BAs (F4̄3m, #216) (uniaxial tension along [111] superimposed on a constant hydrostatic pressure of 8 GPa, other stress components relaxed, stress and strain relative to the hydrostatic state) was studied in DFT (r2SCAN), where its true axial stress σt under 1% tensile strain equals 3.82 GPa, its true axial stress σt under 2.5% tensile strain equals 9.22 GPa, its true axial stress σt under 5% tensile strain equals 17.4 GPa, its true axial stress σt under 7.5% tensile strain equals 24.4 GPa, its true axial stress σt under 10% tensile strain equals 30.1 GPa and its true axial stress σt under 12.5% tensile strain equals 34.3 GPa.